Simulation summary

According to r2SCAN+rVV10//rev-vdW-DF2, the reaction CH3OH* → CH3* + OH* on Ru(0001) precovered with 1.3 hfac per nm² (1.59 nm² cell, hfac: hexafluoroacetylacetonate) (remark: not checked against measurements) has a ΔE of reaction with adsorbates at infinite separation of -0.84 eV.